{"formula": "(0 1 0)-oriented FeTiSi surface", "sg": "#62", "case": "film thickness 3.9 Å", "xc": "r²SCAN", "remark": "doubtful: it includes the strain energy of another functional's geometry", "surface energy σ [J m-2]": 2.6}
{"formula": "(1 1 0)-oriented ordered InAs0.5Sb0.5 surface", "sg": "#122", "case": "film thickness 11.2 Å", "xc": "r²SCAN+SOC", "remark": "doubtful: it includes the strain energy of another functional's geometry", "surface energy σ [J m-2]": 0.5}
{"formula": "(1 0 0)-oriented Al2Ga2Ca surface", "sg": "#129", "case": "film thickness 4.3 Å", "xc": "PET-OMat-S (machine-learned potential)", "surface energy σ [J m-2]": 0.7}
{"formula": "Mg2Y3Au3In", "sg": "Amm2", "case": "(010) surface, 13.0 Å film", "xc": "PET-OMat-S (machine-learned potential)", "surface energy σ [J m-2]": 1.1}
{"formula": "NdRu2Ge2", "sg": "I4/mmm", "case": "(100) surface, 8.4 Å film", "xc": "PBEsol", "surface energy σ [J m-2]": 2.1}
{"formula": "Sc3RuGa2Al3", "sg": "P-62m", "case": "(10-10) surface, 17.2 Å film", "xc": "HSE06", "remark": "doubtful: it includes the strain energy of another functional's geometry", "surface energy σ [J m-2]": 1.7}
{"formula": "Al5NP3As", "sg": "Imm2", "case": "(100) surface, 7.5 Å film", "xc": "r²SCAN", "surface energy σ [J m-2]": 0.9}
{"formula": "(10-11)-oriented Ac2S2Te surface", "sg": "#164", "case": "film thickness 11.1 Å", "xc": "r²SCAN+SOC", "surface energy σ [J m-2]": 0.9}